Simulation summary

CuTe in Fm-3m, (110) surface plane, 7.6 Å thick; LDA; density of states within about 0.2 eV of the Fermi level: 0.624 states/eV per atom